{"formula": "CaAs", "sg": "P-62m, No. 189", "xc": "r²SCAN+rVV10", "net spin moment [μB/atom]": 0.00}